compound  space group  theory  result
Zr₂WZn  P4/mmm, #123  r²SCAN  unscreened Drude ħω_p 4.78 eV; minimum unscreened plasma energy over polarizations 3.90 eV; energy of the lowest-lying plasmon 18.20 eV; solar energy absorption of an opaque layer 44 %; visible transmittance T_vis at a film thickness of 10 nm 27 %; width of the photon-energy range with hyperbolic dispersion 0.00 eV
YCo₄Si₆  I4̄2m, #121  r²SCAN  ε2^inter(3 eV) 20; ε2^inter(5 eV) 12
Tl2DyGaI6  R3  r2SCAN+rVV10  electron effective mass m* 1.20 m_e
EuBi₂O₄At  P4/mmm, #123  r²SCAN  average volume per atom 19 Å3/atom
CaIn₂Si₂O₈  P2₁/c, #14  r²SCAN  n-type DOS effective mass 0.47 m_e; effective DOS Nc (T = 300 K) 8e+18 per cm³; E_CB2 − E_CB1 1.83 eV; mh 6.7 m_e; mh* (DOS) 10 m_e; hole effective density of states (Nv) at 300 K 8.2e+20 per cm³
Ni₂Co(PO₄)₂  P2₁, #4  r2SCAN+U  11 component of the elastic stiffness tensor in Voigt notation 176 GPa; 12 component of the elastic stiffness tensor in Voigt notation 65.9 GPa; 13 component of the elastic stiffness tensor in Voigt notation 80.2 GPa; 22 component of the elastic stiffness tensor in Voigt notation 226 GPa; 23 component of the elastic stiffness tensor in Voigt notation 78.9 GPa; 33 component of the elastic stiffness tensor in Voigt notation 172 GPa
V₅B₆  Cmmm, #65  r²SCAN  average volume per atom 9 Å3/atom
K₄As₃  Cmcm, #63  r2SCAN+rVV10  ΔE to next VB (same spin) 0.04 eV
CaYAg₃  Cmcm, #63  r²SCAN  real part ε1 of the complex permittivity for 633 nm light -11; imaginary permittivity ε″ at 633 nm 8.4
BiGaSe₃  P2₁/m, #11  r2SCAN+rVV10  EFG tensor eigenvalue Vzz for Bi 11.6 ×10²¹ V/m²; asymmetry parameter η of the Bi EFG tensor 0.07; Bi quadrupolar coupling constant CQ (absolute value) 119 MHz; frequency of the uppermost Bi NQR line 19.7 MHz; EFG tensor eigenvalue Vzz for Ga -5.77 ×10²¹ V/m²; asymmetry parameter η of the Ga EFG tensor 0.31
LiMnSb  P4/nmm, #129  r²SCAN  Mn spin moment magnitude (with SOC) 4.23 Bohr magnetons
CaU₂O₇  R3̄m, #166  r²SCAN  energy above the hull (EAH) 33 meV atom⁻¹; cohesive energy Ec 6.64 eV per atom; calculated density 8.17 g/cm^3; ΔHf (incl. SOC) -3.393 eV per atom
YHg₂  P6/mmm, #191  r²SCAN  magnetic moment at the Y site 0.14 Bohr magnetons
Y2MgPt4Ga3  P-4m2  r²SCAN  11 component of the elastic stiffness tensor in Voigt notation 159 GPa; 12 component of the elastic stiffness tensor in Voigt notation 125 GPa; 13 component of the elastic stiffness tensor in Voigt notation 107 GPa; 33 component of the elastic stiffness tensor in Voigt notation 187 GPa; 44 component of the elastic stiffness tensor in Voigt notation 45.0 GPa; 66 component of the elastic stiffness tensor in Voigt notation 68.0 GPa
Li2TaVS4  P-6m2  r²SCAN  Bader volume averaged over Li sites 3.4 Å3; Bader volume averaged over Ta sites 13.4 Å3; Bader volume averaged over V sites 9.8 Å3; Bader volume averaged over S sites 23.2 Å3
TiV2O4  Fd-3m  r2SCAN+U  Bader volume averaged over Ti sites 8.4 Å3; Bader volume averaged over V sites 9.3 Å3; Bader volume averaged over O sites 12.6 Å3
Ba₂PuO₃  Cmc2₁, #36  r²SCAN  electron effective mass m* 2.90 m_e
lanthanum orthotantalate  C2/c, #15  r²SCAN  46 component of the elastic stiffness tensor in Voigt notation -2.6 GPa
AgPbSF  P4/nmm  r²SCAN  average volume per atom 19 Å3/atom
Nb₂BP  P6₃/mmc, #194  r²SCAN  minimum Nb–B interatomic distance 2.29 Å; minimum Nb–P interatomic distance 2.57 Å
Hf₃Mn₂Ir  P4/mmm, #123  r²SCAN  average volume per atom 16 Å3/atom
Zr2CoB6  Pbam  r²SCAN  average Bader charge of Zr 1.78 e; average Bader charge of Co 0.25 e; average Bader charge of B -0.64 e
MgZr(SO₄)₃  R3c, #161  r²SCAN  Zr quadrupolar coupling constant CQ (absolute value) 7.62 MHz; frequency of the uppermost Zr NQR line 2.28 MHz; EFG tensor eigenvalue Vzz for S -3.87 ×10²¹ V/m²; asymmetry parameter η of the S EFG tensor 0.36; S quadrupolar coupling constant CQ (absolute value) 6.50 MHz; frequency of the uppermost S NQR line 3.32 MHz
LaMgCdGe2  I-4m2  r²SCAN  small-sphere absorption in water over the 400–700 nm range 14 μm²/μm³; small-sphere absorption in water over the 700–1350 nm range 5.1 μm²/μm³
LaIrAuGe₂  P4/nmm, #129  r²SCAN  calculated Eg (with SOC) 0.00 eV
C₆H₁₆Cl₄N₂O₄Pd  P1̄, #2  HSE06  calculated Eg 3.6 eV
BaPd5Sn3  Cmcm  r²SCAN  minimum Pd–Sn interatomic distance 2.59 Å; minimum Ba–Sn interatomic distance 3.61 Å
CaPd₂SnSb  P4/nmm, #129  r²SCAN  DOS at the Fermi level 0.48 per eV per atom
MgCu₆Zn₅  Cmmm, #65  r²SCAN  Bader volume averaged over Mg sites 5.3 Å3; Bader volume averaged over Cu sites 14.0 Å3; Bader volume averaged over Zn sites 12.9 Å3
Sr₂Cu₂FeAlO₇  Ima2, #46  r2SCAN+U  energy above the hull (EAH) 85 meV atom⁻¹; calculated density 5.14 g/cm^3
EuZnSn  Pnma, #62  r²SCAN  modulus of rigidity (G) 35.6 GPa; E-modulus 86.5 GPa; transverse contraction ratio 0.22; calculated density 7.49 g/cm^3; K 49.7 GPa; universal elastic anisotropy (AU) 0.34
Y2PtAu3Ga4  P-4m2  r²SCAN  average Bader charge of Y 1.82 e; average Bader charge of Pt -1.15 e; average Bader charge of Au -1.31 e; average Bader charge of Ga 0.36 e